Calculated properties

| crystal | case | theory | remark | result |
|---|---|---|---|---|
| aluminium nitride | nearest-neighbor Ca<sub>Al</sub>–H<sub>i</sub> pair, spin-polarized, total moment 0 μB at charge state 0 and 1 μB at charge state -1, not the lowest-energy structure but a metastable one at charge state -1 | DD-r²SCAN | one charge is never the lowest (negative U); one vibration describes it poorly; such barriers missed their lab check, and real ones can be far lower | electron capture barrier E<sub>b</sub> (classical, CCD, initial charge state q = 0) 0.36 eV |
| MgZnO2 (Pmc21) with Nb on 3.12% of the Mg sites (6.6×10²⁰ cm⁻³) | ordered alloy, periodic array of neutral dopants, at the undoped r2SCAN lattice | DFT (r2SCAN) | not checked against measurements | direction-averaged linear strain of the lattice at zero stress 0.209 %; relative change in the a lattice constant if the cell were allowed to relax 0.424 %; strain along the b lattice vector with the cell unconstrained 0.349 %; lattice strain parallel to c on releasing the cell constraint -0.145 %; linear lattice strain per unit dopant concentration 3.16 Å³; calculated ΔE<sub>g</sub> from dopant-induced strain only -0.012 eV |